Calculated properties

We ran r2SCAN on rhombohedral Ag2MnTeO6 in R3, No. 146 and found that its volume is 12.7 Å³ per atom.

When cubic ordered Sc0.75In0.25N in Pm-3m, No. 221 (ε_biax = -1% in the (001) plane) is calculated with LAK, the volume is 11.9 Å³ per atom.

When orthorhombic ordered Ca2Si0.5Ge0.5O4 in Cmmm, No. 65 is calculated with HSE06, the calculated band gap is 5.89 eV.

When monoclinic ordered Al0.125Sc0.75In0.125N in C2/m, No. 12 is calculated with PBEsol, the energy of formation is -1.65 eV per atom.

We ran HSE06 on orthorhombic Cs2Cu2ZrTe4 in C222, No. 21 (ε_biax = -1.5% in the (001) plane) and found that its longest distance from Zr to its first shell of neighbours is 2.721 Å and its strain normal to the (001) plane is 0.845 %.

When tetragonal Sr4Sn3O10 in I4/mmm, No. 139 (ε_biax = +1.6% in the (100) plane) is calculated with rigid-ion Morse (force field), the volume is 14.4 Å³ per atom.

We ran MACE-MPA-0 (machine-learned potential) on tetragonal La4O3 in I4/mmm, No. 139 (remark: without LO-TO splitting) and found that its top optical phonon is 293 cm⁻¹.

When triclinic Na4Li4HfSnO8 in P-1, No. 2 is calculated with r2SCAN, the lattice constant a is 5.693 Å, the lattice constant b is 6.335 Å, the lattice constant c is 6.370 Å, the density is 4.267 g/cm³ and the mean distance to the nearest neighbour is 2.036 Å.